First-principles data

Crystal, Symmetry, System, Theory, Remark, Result
α-cristobalite SiO2(101) surface with 4.9 single silanol groups per nm², -, "band of the symmetric Si-C stretch of CH3 bonded to Si (mixed with the symmetric Si-O stretch of O bonded to two Si; one mode per cell) at the reacting site before the step O-SiMe3* + AlCl3 → O-AlCl2* + SiMe3Cl (earlier: SiMe3(NMe2) binds at O-H and loses NMe2 as HNMe2), slab model with a cell area of 1.6 nm²", rev-vdW-DF2, "such values missed their lab check in r2SCAN+rVV10; less sure, as it couples to atoms that were held", harmonic frequency 579 cm-1
monoclinic zirconia, -, "native zirconium interstitial (Zr(i)), spin magnetic moments of 0 and 1 μB in charge states 0 and -1, respectively, metastable in charge state 0", DFT (r2SCAN), such values missed their lab check, "relaxation energy in charge state 0, from the equilibrium geometry of charge state -1 0.67 eV"
alpha-Al2O3, R-3c, "Cl on O's site next to Hf on Al's site, charge +1, spin 1/2, about C1 symmetry, nucleus: O with 3 Al at 1.85 to 2.05 Å and 1 Hf at 2.18 Å, 2.18 Å from the atom with the most spin", r2SCAN on HSE06 geometries, -, ¹⁷O quadrupolar coupling constant CQ 2.18 MHz; net unpaired spin inside the atomic Voronoi polyhedron 0.044 electrons
clean Ge(001)-(2×1) apart from the reaction site, -, "reaction BCl2* → BCl* + Cl* (decomposition of an adsorbed fragment; the group's Cl moves to a surface Ge atom that is three or more bonds from its site, and its B atom bonds to a surface Ge atom that is bonded to its site) at neighbouring atoms of two dimers in one row (Ge-BCl2 and Ge-Cl), 2.56 nm² simulation cell", rev-vdW-DF2//r2SCAN+rVV10, r2SCAN+rVV10 missed its lab check on barriers, ΔE‡ 0.90 eV
clean Si(100)-p(2×2) surface with asymmetric dimers, -, "Cl atom (in Cl3W; bonded to W, and to Si of the surface; one of 2 alike) of reacted WCl5 (split into Cl3W (on Si) and 2 × Cl (on Si)), at a coverage of 0.85/nm²", r2SCAN on r2SCAN+rVV10 geometries, other products may be lower, ground-state partial charge on Cl from Bader analysis -0.67 e; atoms-in-molecules (AIM) charge on Cl with the core vacancy present and its charge counted -0.05 e; adsorbate Bader electron gain in the core-hole state (overstates charge transfer) 0.32
gas-phase dissociative electron attachment e⁻ + Zr(NMe2)3(OSiH3) → Zr(NMe2)3 + SiH3O⁻, -, -, r2SCAN-D4//ωB97X-D3(BJ), not checked against measurements, thermochemical onset at 0 K 2.55 eV
non-crystalline InGaZnO4, -, "O atom (neighbours Ga at 1.81 Å (which has 4 O), Zn at 1.97 Å (5 O), In at 2.12 Å (4 O); 3.86 Å from the defect) at interstitial H (charge -1; as H on metal; nearest metals In at 1.8 Å, In at 2.2 Å, Zn at 2.4 Å, Ga at 3.1 Å and Ga at 3.3 Å)", LAK on r2SCAN geometries, such values missed their lab check; a learned potential made the glass; usually not the lowest form at this charge; includes a lasting rearrangement of the glass, ¹⁷O quadrupolar coupling constant C_Q 5.16 MHz; quadrupolar asymmetry 0.40
Si2H6(ads) → SiH3SiH2(ads) + H(ads) over EtCp-precovered (1.9 per nm²) Ni/Si-terminated NiSi(111), -, periodic surface cell of 1.54 square nanometres, rev-vdW-DF2, this method missed its lab check on clean surfaces' barriers, activation energy from the adsorbed reactant 0.08 eV; reverse barrier referenced to the products adsorbed separately 1.35 eV
tantalum, Im-3m, "hafnium atoms randomly occupying tantalum lattice sites, N_defects/N_sites = 12.0/100", DFT (PBEsol), -, typical dNN(Hf–Hf) 3.10 angstrom; typical interatomic distance from hafnium to the closest tantalum atom 2.87 angstrom; typical dNN(Ta–Ta) 2.80 angstrom
ZrN, Fm-3m, "Ga on N's site, rich limits set by the pure elements or spontaneous vacancies, ignoring other compounds", PBEsol on r2SCAN geometries, not checked against measurements, "defect formation energy of dissolved Ga, Zr-rich chemical potentials, bulk Ga reference 3.22 eV; defect formation energy of dissolved Ga, N-rich chemical potentials, bulk Ga reference 6.19 eV"
bixbyite indium oxide, -, "cadmium-on-indium substitution (Cd(In)), 1 × 10²⁰ cm⁻³ defects in the -1 charge state on C2 indium sites, excluding phonon scattering by free carriers", HSE06 (partly with r2SCAN force constants) + T-matrix and Boltzmann transport, the same calculation in r2SCAN missed its lab check on dopants that give free carriers; the defect's scattering is probably a little low, ⟨τph-def⁻¹⟩ at 0.5 THz 0.0040 ns⁻¹; ⟨τph-def⁻¹⟩ at 1 THz 0.065 ns⁻¹; ⟨τph-def⁻¹⟩ at 1.5 THz 0.40 ns⁻¹; ⟨τph-def⁻¹⟩ at 2 THz 1.9 ns⁻¹; ⟨τph-def⁻¹⟩ at 3 THz 21 ns⁻¹; ⟨τph-def⁻¹⟩ at 4 THz 23 ns⁻¹
Ru(10-10) with 1.1 Cl per nm² on its terrace, -, "etch step *RuCl3 + *Cl → RuCl4(g) (the Ru is an adatom, and takes Cl from the terrace), 0.92 nm² cell", RPBE//r2SCAN+rVV10, not checked against measurements; its electronic state is in doubt; r2SCAN+rVV10's magnetism here may be an artefact, kinetic barrier 0.54 eV; reverse reaction barrier with the products still adsorbed -0.02 eV
"wz-GaN:Be,Ge with 4.17% Be and 4.17% Ge as percentages of all cation sites", -, "fully relaxed, single Ga44Be2Ge2N48 SQS", DFT (r2SCAN), not checked against measurements, electromechanical coupling factor kt² 1.2 %
"hydrogenated amorphous silicon, with 10% H (modelled as H12Si108)", -, "reaction Si-Si + HBr → Si-Br + H-Si of one molecule with one Si-Si bond, at one 2.43 Å bond picked for a low product, with the attacked Si bonded to 4 Si, and the leaving Si to 4 Si at angles of 62°, 91° and 119° to the bond", PBE0-D3(BJ) on r2SCAN+rVV10 geometries, a learned potential made the glass; the molecule falls apart with no barrier, theoretical cell bandgap at the Γ point after the reaction 2.25 eV
aluminum nitride, -, "pair made of a vacant aluminum site and a carbon-on-nitrogen substitution (Va(Al)–C(N)), N↑ − N↓ equivalent to 1 μB at q = +3 and 0 μB at q = +2", hybrid DFT (HSE06), it has rearranged away from the named sites; the same atoms are lower as another defect; an unsure charge correction; such values missed their lab check, "relaxation energy in charge state +3, from the equilibrium geometry of charge state +2 0.86 eV; SHR in charge state +3, from the geometry of charge state +2 19; ħΩ (charge +3, +3/+2 configuration coordinate) 38 meV; relaxation energy in charge state +2, from the equilibrium geometry of charge state +3 1.21 eV; SHR in charge state +2, from the geometry of charge state +3 23; ħΩ (charge +2, +3/+2 configuration coordinate) 48 meV"
ordered Hf0.5Zr0.5O2, Pc, "chromium-on-hafnium substitution (Cr(Hf)), N↑ − N↓ equivalent to 3 μB at q = -1 and 4 μB at q = -2", HISS, the host also self-traps holes; such values missed their lab check, vertical emission energy for radiative capture of a hole by the defect in charge state -2 3.05 eV; vertical hole photoionization energy of the defect in charge state -1 6.23 eV
reaction Rh(cod)(Cp)* → Rh(cod)* + (Cp)* on Rh(111) precovered with 1.3 (Cp) per nm², -, "1.57 nm² cell, cod: 1,5-cyclooctadiene", harmonic transition-state theory on RPBE//rev-vdW-DF2, "the path may rise further; any barrier to entering the layer is left out; only an estimate, as no saddle converged; may be too fast, as any rise to the separated fragments isn't counted", "log10 of the reactive uptake coefficient at 300 °C, excluding site blocking by the layer -14.8"
V_N + F near the Al2SiO5/GaN(0001) interface, -, "d = 1.5 Å into GaN, interface 1: Ga-polar GaN(0001)/Al2SiO5", HISS, one site in one model; its depth differs with its charge; not checked against measurements, "binding energy of F relative to a free F atom (positive if bound), charge state 0 before and after binding 5.36 eV; F binding energy relative to the gas-phase atom (positive when bound, electron chemical potential at the GaN CBM) 4.56 eV"
amorphous ternary oxide containing indium and gallium in a mole ratio of 2 to 1, -, "In atom (with a share of the trapped electrons; neighbours O at 2.11, 2.13, 2.24 and 2.34 Å; nearest metal Ga at 2.64 Å; 2.55 Å from the defect) at interstitial H (charge -1; as a hydroxyl; nearest metals In at 2.5 Å, Ga at 2.6 Å, In at 2.6 Å, In at 2.7 Å and In at 3.3 Å)", HSE06 ΔSCF on r2SCAN geometries, "not checked against measurements; a learned potential made the glass; metals trap two of the electrons, and in HSE06 such forms are almost never as stable as charge +1; without the cell's charged background, about 0.2 eV higher per unit of positive charge", "EB(In 3d) − ⟨EB(In 3d, defect-free film)⟩ -0.51 eV"
SnF4(001) surface, -, "ligand transfer F* + BCl3 → Cl* + BFCl2, which hands Cl to a top Sn atom (originally bonded to 6 F; already with 2 Cl in place of as many F), in-plane supercell area: 1.65 nm2", ωB97M-V//r2SCAN+rVV10, not checked against measurements; the product has a lower form, energy of the separated products relative to the separated reactants 0.20 eV
In3AlAs4, P-43m, "Nb on In's site, an ordered alloy, with the pure elements as reservoirs", hybrid DFT (HSE06), a hybrid suits this metal reservoir poorly; not checked against measurements, "formation energy (EF = Eg/2) 1.28 eV; equilibrium charge state for a mid-gap Fermi level 1 e; defect formation energy ΔHD,q (q = +2, EF = EV) 0.73 eV; defect formation energy ΔHD,q (q = +1, EF = EV) 0.76 eV; defect formation energy ΔHD,q (q = 0, EF = EV) 1.29 eV"
gaseous CuF(hfac), -, name: fluoro(hexafluoroacetylacetonato)copper, r2SCAN-D4//ωB97X-D3(BJ), not checked against measurements; the double hybrid and the other functionals disagree, EA (vertical) 2.57 eV; anion vertical detachment energy 3.82 eV
amorphous ternary oxide containing gallium and zinc in a mole ratio of 2 to 1, -, "Ga atom (bonded to 5 O; to 4 O without the defect; 3.68 Å from the defect) at an O vacancy with one H 3.6 Å away (charge -1; as H on metal; the missing O was bonded to 2 Ga and 1 Zn; the metals nearest to the vacant site are Ga at 1.5 Å, Ga at 1.6 Å, Zn at 2.1 Å, Ga at 3.2 Å and Ga at 3.2 Å)", DFT (r2SCAN), "not checked against measurements; a learned potential made the glass; metals trap two of the electrons; includes a lasting rearrangement of the glass; without the cell's charged background, about 0.2 eV higher per unit of positive charge; with the core hole its sign may differ", Ga 1s XPS binding energy shift (initial-state approximation) referenced to the mean of all Ga sites in the defect-free film -0.32 eV; defect-induced initial-state shift in the Ga 1s binding energy of the same atom -0.64 eV
monoclinic HfO2, P21/c, "N on O's site next to Ta on Hf's site, charge -1, spin 1/2, on the O site with 4 Hf at a mean 2.20 Å, about C1 symmetry, nucleus: O with 2 Hf at 2.03 to 2.12 Å and 1 Ta at 2.09 Å, 2.09 Å from the atom with the most spin", DD-PBE0 on HSE06 geometries, -, ¹⁷O isotropic hyperfine coupling constant 4.25 MHz; anisotropic ¹⁷O hyperfine coupling constant b (A∥ = a + 2b) -2.07 MHz; net unpaired spin inside the atomic Voronoi polyhedron 0.029 electrons
the reaction SiH2I2* → SiHI2* + H* on Si-terminated IrSi(011) (axes b < a < c) precovered with 8.9 Cl per nm², -, 1.57 nm² cell, harmonic transition-state theory on RPBE//rev-vdW-DF2, "only an estimate, as no saddle converged", "log10 of the reverse rate constant in s⁻¹ at 300 °C, per site at unit coverages -3.6; log10 of the reactive uptake coefficient at 300 °C, excluding site blocking by the layer -27.7"
"first transition state in the aqueous oxidation of the Ge-Si bond of Ge(OH)2-Si on an edge of a ten-atom cage cut from silicon and capped with H, as on a (100) face, with Si elsewhere (a cluster model of SiGe) by H2O2", -, "3 further explicit waters, etchant at 1 mol/L, multistep oxidation; at this point: Si-O forms and 2 H transfers", ωB97M-V/SMD//B3LYP-D4, -, WBI of the Ge–Si bond to the leaving group 0.88; q_IAO(central Ge) 0.81 e; q_IAO(leaving Si) 0.37 e
single Co adatom on the Mo(110) surface alloy with 25 at.% Ir in the outermost layer, -, -, r2SCAN+rVV10, not checked against measurements; the added element's arrangement is assumed, lowest-barrier direction's hop activation energy 0.700 eV
O-vacancy defect in an a-In-Ge-O film composition of In:Ge = 5:1 (atomic), -, averaged over sites, HISS, a learned potential made the glass; not checked against measurements, lowest single-hop migration barrier of the vacancy in charge state +2 0.72 eV
"amorphous multicomponent oxide with In, Ga and Zn cations in a mole ratio of 3:2:1", -, "In atom (bonded to 6 O; 3.64 Å from the defect) at an O vacancy (charge 0; the missing O was bonded to 1 In, 1 Ga and 1 Zn; nearest metals Zn at 2.1 Å, In at 2.3 Å, Ga at 2.5 Å, Ga at 2.6 Å and Zn at 3.2 Å)", DFT (r2SCAN), "such values missed their lab check, which had only other elements; a learned potential made the glass", indium-115 quadrupolar coupling C_Q 216 MHz; quadrupolar asymmetry 0.83
reaction Mo(PF3)* → Mo* + PF3* on Si-terminated Mo5Si3(110), -, -, rev-vdW-DF2, this method missed its lab check; a ligand is bound by another atom than usual, activation energy from the adsorbed reactant 1.21 eV
4H-SiC, P63mc, "Sc on Si's site next to interstitial C, 4H polytype, charge 0, spin 1/2, on the quasi-cubic site of Si, about Cs symmetry, nucleus: C with 1 C at 1.29 Å, 2 Si at 1.86 Å and 1 Sc at 2.34 Å, with the most spin", PBEsol on HSE06 geometries, -, ¹³C isotropic hyperfine parameter a_iso 29.5 MHz; ¹³C anisotropic hyperfine parameter b (A∥ = a + 2b) 25.0 MHz; net unpaired spin inside the atomic Voronoi polyhedron 0.281 electrons
amorphous ternary oxide containing gallium and zinc in a mole ratio of 1 to 2, -, "O atom (neighbours Zn at 1.90 Å (which has 4 O), Zn at 1.98 Å (4 O), Zn at 1.98 Å (4 O), Zn at 2.03 Å (4 O)), non-defective cell, melt-quench realization 4, spectrum broadened by 1 eV, photon energies calibrated using the experimental ZnO peak", r2SCAN with a full core hole, such values missed their lab check; a learned potential made the glass, O K-edge XANES onset energy at σ = 0.25 Mb 532.28 eV; center of gravity of the O K-edge absorption from 528 to 548 eV 538.49 eV; photon energy of the 1st of 3 absorption maxima at the oxygen K edge 535.0 eV; absorption peak position E_peak at the O K edge (peak 2 of 3) 542.6 eV; position of the 3rd of 3 oxygen K-edge X-ray absorption peaks 545.6 eV